* SrNiRuP2 (I-4m2): r2SCAN meta-GGA interband ε2 averaged over 800–2500 nm 23
* rhombohedral La8Bi4SbTe3 (R-3m, rhombohedral): r²SCAN+rVV10 interband ε2 averaged over 800–2500 nm 1.1
* orthorhombic HfZrZn2Ga (Amm2, orthorhombic): r2SCAN meta-GGA interband ε2 averaged over 800–2500 nm 35
* orthorhombic La4Pt7 (C222, orthorhombic): r2SCAN meta-GGA interband ε2 averaged over 800–2500 nm 29